compound; system; theory; remark; result
methyl-functionalized amorphous SiO2 (model of SiOCH) with 2.8 Si-CH3/nm² and 1.4 OH/nm²; "reaction O-[C3H9Si]* + Ru(EtCp)(dmpd) → O-Ru(EtCp)* + [C3H9Si]dmpd (Ru(EtCp)(dmpd) = (2,4-dimethylpentadienyl)(ethylcyclopentadienyl)ruthenium) at a full inhibitor layer of (dimethylamino)trimethylsilane (bound by SiMe3(NMe2) + H* → SiC3H9* + C2H7N; 0.7 per nm²), 1.45 nm² supercell, gas pressure 10 Pa"; transition-state theory on rev-vdW-DF2//r2SCAN+rVV10; "not checked against measurements; one patch of a glass that a learned potential made; the slab may have a lower form; with estimated vibrations"; lg(k/s⁻¹) for the reaction starting from the adsorbed state, 250 °C -17.2
Cu2O(100) with 5.6 bridging OH per 100 Å² (model for the native oxide on copper); reaction RuCp2 → Ru(C5H5)* + C5H5* (RuCp2 = bis(cyclopentadienyl)ruthenium), 1.43 nm² supercell, gas pressure 10 Pa; transition-state theory on rev-vdW-DF2//r2SCAN+rVV10; "this method missed its lab check on sticking probabilities; with estimated vibrations"; lg(k/s⁻¹) for the reaction starting from the adsorbed state, 250 °C -12.6
clean tungsten (110) surface; "reaction SiH(NMe2)3 → SiH(NMe2)2* + NMe2* (SiH(NMe2)3 = tris(dimethylamino)silane) at a full inhibitor layer of (dimethylamino)trimethylsilane (bound by SiMe3(NMe2) → SiC5H14N* + ½ H2; 2.0 per nm²), 1.48 nm² supercell, gas pressure 10 Pa"; transition-state theory on optB88-vdW//r2SCAN+rVV10; "not checked against measurements; an unconfirmed saddle; other bonds change too; the inhibitors move aside, over an unknown barrier; with estimated vibrations"; lg(k/s⁻¹) for the reaction starting from the adsorbed state, 250 °C -7.3
a-HfO2 with an OH site density of 6.7 sites/nm²; "reaction O-[C3H9Si]* + Hf(NMe2)4 → O-Hf(NMe2)3* + [C3H9Si]NMe2 (Hf(NMe2)4 = tetrakis(dimethylamido)hafnium) at a full inhibitor layer of hexamethyldisilazane (bound by SiMe3(NHSiMe3) + H* → SiC3H9* + SiC3H11N; 2.5 per nm²), 1.19 nm² supercell, gas pressure 10 Pa"; transition-state theory on optB88-vdW//r2SCAN+rVV10; "not checked against measurements; an unconfirmed saddle; one patch of a glass that a learned potential made; other bonds change too; with estimated vibrations"; lg(k/s⁻¹) for the reaction starting from the adsorbed state, 250 °C -9.8
clean copper (111) surface; "reaction [C2H3O2]* + AlMe3 → Me* + [C2H3O2]AlMe2* (AlMe3 = trimethylaluminium) at a full inhibitor layer of acetic acid (bound by AcOH → C2H3O2* + ½ H2; 6.7 per nm²), less one molecule per cell,, 1.48 nm² supercell, gas pressure 10 Pa"; transition-state theory on optB88-vdW//r2SCAN+rVV10; "not checked against measurements; with estimated vibrations"; lg(k/s⁻¹) for the reaction starting from the adsorbed state, 250 °C 6.1
clean ruthenium (0001) surface; "reaction [C4H9S]* + CoCp(CO)2 → [C4H9S]Co(C5H5)(CO)* + CO (CoCp(CO)2 = dicarbonyl(cyclopentadienyl)cobalt) at a full inhibitor layer of butanethiol (bound by BuSH → C4H9S* + ½ H2; 5.7 per nm²), less one molecule per cell,, 1.57 nm² supercell, gas pressure 10 Pa"; transition-state theory on rev-vdW-DF2//r2SCAN+rVV10; "not checked against measurements; from a constrained structure, not a true saddle; the top may be a constrained point on the way into the layer; with estimated vibrations"; lg(k/s⁻¹) for the reaction starting from the adsorbed state, 250 °C -0.1
amorphous Si3N4 with 4.3 NH2 and 4.3 NH per nm²; "reaction EtSH → SEt* + H* (by S-H scission, opening one of the surface's Si-N bonds; EtSH = ethanethiol), 1.16 nm² cell, gas at 10 Pa"; transition-state theory on ωB97M-V//r2SCAN+rVV10; "r2SCAN+rVV10 missed its lab check on sticking probabilities; its edge-sharing tetrahedra may be unusually reactive; one patch of a glass that a learned potential made; the slab has a lower form; with estimated vibrations"; lg(k/s⁻¹) for the reaction starting from the adsorbed state, 250 °C 3.3
amorphous Al2O3 with 7.2 OH per nm²; "reaction O-[C5H15N2Si]* + MoO2Cl2 → O-MoOCl2(O[C5H15N2Si])* at a full inhibitor layer of tris(dimethylamino)(methyl)silane (bound by SiMe(NMe2)3 + H* → SiC5H15N2* + C2H7N; 1.8 per nm²), 1.11 nm² cell, gas at 10 Pa"; transition-state theory on HSE06-D3(BJ)//r2SCAN+rVV10; "not checked against measurements; one patch of a glass that a learned potential made; other bonds change too; the slab has a lower form; with estimated vibrations"; lg(k/s⁻¹) for the reaction starting from the adsorbed state, 400 °C 2.1
amorphous TiO2 with 4.1 OH per nm²; "reaction O-[C6H11]* + Hf(NMe2)4 → O-Hf(NMe2)3* + [C6H11]NMe2 (Hf(NMe2)4 = tetrakis(dimethylamido)hafnium) at a full inhibitor layer of 3-hexyne (bound by hexyne + H* → C6H11*; 2.7 per nm²), less one molecule per cell,, 1.46 nm² cell, gas at 10 Pa"; transition-state theory on optB88-vdW//r2SCAN+rVV10; "not checked against measurements; one patch of a glass that a learned potential made; with estimated vibrations"; lg(k/s⁻¹) for the reaction starting from the adsorbed state, 250 °C 4.0
bare TiN(100); "reaction MeSH → CH3S* + H* (by C-H scission, with the H going to the surface's N; MeSH = methanethiol), 1.16 nm² cell, gas at 10 Pa"; transition-state theory on optB88-vdW//r2SCAN+rVV10; "r2SCAN+rVV10 missed its lab check on sticking probabilities; with estimated vibrations"; lg(k/s⁻¹) for the reaction starting from the adsorbed state, 250 °C 1.0
hydroxylated m-ZrO2(-111) slab carrying 4.5 bridging OH per nm²; "reaction [C6H6N]* + Ru(tmm)(CO)3 → [C6H6N]Ru(tmm)(CO)2* + CO (Ru(tmm)(CO)3 = tricarbonyl(trimethylenemethane)ruthenium) at a full inhibitor layer of aniline (bound by aniline + OH* → C6H6N* + H2O; 2.3 per nm²), less one molecule per cell,, 1.33 nm² supercell, gas pressure 10 Pa"; transition-state theory on optB88-vdW//r2SCAN+rVV10; "not checked against measurements; an unconfirmed saddle; with estimated vibrations"; lg(k/s⁻¹) for the reaction starting from the adsorbed state, 250 °C -6.2
clean molybdenum (110) surface; "reaction SiMe3Cl → C3H8ClSi* + H* (by C-H scission; SiMe3Cl = chlorotrimethylsilane), 1.12 nm² supercell, gas pressure 10 Pa"; transition-state theory on optB88-vdW//r2SCAN+rVV10; "r2SCAN+rVV10 missed its lab check on sticking probabilities; with estimated vibrations"; lg(k/s⁻¹) for the reaction starting from the adsorbed state, 250 °C 7.0